rSCAN predicts that the B_Si defect (site 3 of 6) in SiGe in #1 (site fraction 1/12) (remark: doubtful: it includes the strain energy of another functional's geometry) has a substitution energy of 1.0 eV.